According to r2SCAN, AsSe₂ (space group C2/m, monoclinic) has a magnetic moment per atom of 0.00 μ_B/atom. According to r²SCAN+rVV10, CuPd3O4 (space group Pmna) has a magnetic moment per atom of 0.00 μ_B/atom.